DFT results

Ti2SnB2 (titanium tin boride) (P-6m2) by PBEsol => volume 12.6 Å³ per atom
Ge7Sb2Se10 (Cm) by HSE06 => computed least direct gap 0.49 eV
DyBi2O4Br (P4/mmm) by HSE06 (remark: 4f levels left out) => computed least direct gap 2.84 eV
inverse spinel magnesium orthostannate (Imma) by r²SCAN => electronic permittivity 3.24, lowest optical vibration at Γ 123 cm⁻¹, highest vibration at Γ, with the longitudinal shift 724 cm⁻¹
PbBiO2Br (Cmcm) by HSE06 => net magnetic moment 0.00 μB per atom
NaTh2As3 (sodium thorium arsenide) (Immm) by HSE06 => computed band gap 0.58 eV
Ba5Zr5Ge2S19 (P2_1/m) by r2SCAN+rVV10 => volume 24.4 Å³ per atom
intermetallic NaLiBi (Cmcm) by the learned potential PET-MAD, at its own relaxed structure and not DFT's => volume in a learned potential, at its own relaxed structure 25.44 Å³ per atom, formation energy in a learned potential, at its own relaxed structures -0.461 eV per atom, energy above rivals in a learned potential, at its own relaxed structures 81 meV per atom
BaMg2Si2 (barium magnesium silicide) (I4/mmm) by r2SCAN+rVV10 => formation energy -0.42 eV per atom
B2 thorium monoantimonide by r2SCAN, from the optical spectrum => plasma energy of the free electrons 3.57 eV
Pb4Al2O7 (lead aluminum oxide) (P-3m1) by DD-r2SCANH with spin-orbit coupling => excess of the least direct gap over the band gap by DD-r2SCANH 0.31 eV
CuAl2AsSe2 (I-4m2) by HSE06 => net magnetic moment 0.00 μB per atom